compound; symmetry; system; theory; remark; result
Al4NiCo3; P4/mmm; neutral O interstitial, cell size N_atoms = 32; r2SCAN+rVV10; -; "density of states within about 0.4 eV of the Fermi level 0.358 states/eV per atom; spin polarisation near the Fermi level 13.00 %; net spin moment of the cell 3.951 μB; largest spin moment on one atom 0.711 μB"
Bi3Pd3Sb; R-3; Pb atom occupying a Bi lattice site, 1/12 substitution; GGA-PBEsol; -; density of states within about 0.4 eV of the Fermi level 0.467 states/eV per atom
CuNi8; I4/mmm; -; r²SCAN; -; "density of states within about 0.4 eV of the Fermi level 1.169 states/eV per atom; spin polarisation near the Fermi level -74.87 %; largest spin moment on one atom 0.776 μB"
SnIn2MnO6; R-3; -; vdW-DF; not the ground state; "density of states within about 0.4 eV of the Fermi level 0.159 states/eV per atom; spin polarisation near the Fermi level 95.14 %; largest spin moment on one atom 4.462 μB"
SiSbTe3; Cm; -; LDA; -; density of states within about 0.4 eV of the Fermi level 0.440 states/eV per atom
TaZr3Si2; Fmm2; neutral Si-site vacancy, cell size N_atoms = 36; SCAN+rVV10; -; density of states within about 0.4 eV of the Fermi level 0.517 states/eV per atom
SnPt4Se10; P-3m1; -; rSCAN; -; density of states within about 0.4 eV of the Fermi level 0.182 states/eV per atom
GaZnHf4N2; P-6m2; Cd atom occupying a Zn lattice site, 1/4 substitution; HSE; -; density of states within about 0.4 eV of the Fermi level 0.256 states/eV per atom
RuZr4N2; Cmcm; Ti atom occupying a Zr lattice site (next to 2 N and 2 Ru), 1/16 substitution; HSE; -; density of states within about 0.4 eV of the Fermi level 0.352 states/eV per atom
hexagonal pentatitanium trisilicide; -; Bi atom occupying a Si lattice site, 1/18 substitution; r2SCAN+rVV10; -; density of states within about 0.4 eV of the Fermi level 0.658 states/eV per atom
GaMnMoN; P-3m1; -; AM05; -; "density of states within about 0.4 eV of the Fermi level 0.658 states/eV per atom; spin polarisation near the Fermi level -28.48 %; largest spin moment on one atom 1.594 μB"
PtYMg5; Cmcm; Cu atom occupying a Mg lattice site (10-fold site), 1/30 substitution; AM05; -; density of states within about 0.4 eV of the Fermi level 0.481 states/eV per atom